First-principles data

Compound & Symmetry & System & Method & Remark & Substitution energy E$_{sub}$ [eV] \\
\hline
Ti$_{3}$HfC$_{3}$N & R3m & $\mathrm{W_{Ti}}$ (site 2 of 3), 1 of 12 replaced & GGA-PBEsol & - & 1.25 \\
ordered TiCl$_{1.5}$Br$_{1.5}$ & - & $\mathrm{Sn_{Ti}}$ in a sheet, 1 of 8 replaced & PET-OMat-S (machine-learned potential) & - & 1.75 \\
AuRb & Pm$\bar{3}$m & $\mathrm{Hg_{Au}}$, 1 of 16 replaced & r²SCAN & doubtful & -0.02 \\
ordered Mg$_{0.4}$Zn$_{0.6}$O & R$\bar{3}$m & $\mathrm{Ag_{Zn}}$ (site 2 of 2), 1 of 12 replaced & GGA-PBE & - & 3.31 \\
Mg3P2 & Ia-3 & As substituting for P (site 2 of 2), 1 in 16 & GGA-PBE & - & 0.17 \\
ordered Ge$_{0.5}$Si$_{0.5}$O$_{2}$ & P$\bar{4}$2$_{1}$m & $\mathrm{B_{Ge}}$, 1 of 4 replaced & MACE-MPA-0 (machine-learned potential) & - & 1.36 \\
β-H$_{2}$CdO$_{2}$ & - & $\mathrm{F_{O}}$, (0001) biaxial strain ε$_{∥}$ = -1.6% (ordered-cell indexing), 1 of 12 sublattice sites & SevenNet-l3i5+D3(BJ) (machine-learned potential) & - & -0.54 \\
SnGe$_{2}$O$_{6}$ & C2/c & $\mathrm{Ga_{Sn}}$, 1 of 4 replaced & GGA-PBEsol & - & 1.69 \\
L12 Au$_{3}$Ag & - & $\mathrm{Li_{Ag}}$, 1 of 8 replaced & PET-OMat-S (machine-learned potential) & - & -1.30 \\
HgSe & R3m & $\mathrm{As_{Se}}$, (111)-oriented, in-plane biaxial strain of -1.2%, 1 of 16 sites doped & GGA-PBEsol & - & 1.00 \\
Ge$_{3}$N$_{4}$ & I$\bar{4}$3d & $\mathrm{C_{N}}$, 1 of 16 replaced & GGA-PBE & - & 2.05 \\
MoSSe & P$\bar{6}$m2 & $\mathrm{Cl_{Se}}$, 1 of 8 replaced & PBE+D3(BJ) & - & 0.58 \\